{"compound": "Mg2 Pb3 S5", "space_group": "C2/m", "system": "neutral Pb vacancy defect (site 2 of 2), 40 atoms per supercell", "method": "hybrid DFT (HSE06)", "computed widest DOS gap near the Fermi level EF [eV]": 0.724, "computed energy gap between occupied and unoccupied states [eV]": 0.000}
{"compound": "Ag2 Si1 Te3", "space_group": "Cc", "system": "substitutional Se impurity at the Te site (site 1 of 3), substitution level 1/18", "method": "PBE0", "computed widest DOS gap near the Fermi level EF [eV]": 1.781, "computed energy gap between occupied and unoccupied states [eV]": 1.781}
{"compound": "S10 Sn3 Zr2", "space_group": "P-3m1", "system": "substitutional In impurity at the Sn site (site 2 of 2), substitution level 1/9", "method": "RS-DDH", "computed widest DOS gap near the Fermi level EF [eV]": 1.280, "computed energy gap between occupied and unoccupied states [eV]": 0.000, "total spin moment per cell [μB]": 1, "maximum atom-resolved spin moment [μB]": 0.115}
{"compound": "At4 Mg1 Sn1", "system": "neutral At vacancy defect (next to 1 Mg and 2 Sn) in a sheet, 36 atoms per supercell", "method": "DFT (PBEsol)", "computed widest DOS gap near the Fermi level EF [eV]": 0.953, "computed energy gap between occupied and unoccupied states [eV]": 0.337}